Calculated properties

crystal	system	method	remark	nuclear quadrupole coupling constant (NQCC) of gallium-69 [MHz]
gallium mononitride	Mg-P pair (Mg_Ga–P_N), charge 0, spin 1/2, about C3v symmetry, nucleus: Ga with 3 N at 1.92 to 1.95 Å and 1 P at 2.23 Å, 2.23 Å from the atom with the most spin, mean of 3 alike	r2SCAN on HSE06 geometries	the sign means little, as η is near 1	9.80